[DFT (r2SCAN)] Lu4Pd3 (space group I4/mmm), interstitial H: binding energy of a single interstitial H atom = 1.19 eV, relaxation volume of one H interstitial = -0.7 Å^3, Δμ_tot of the cell upon incorporation of a single H atom = 0.00 μB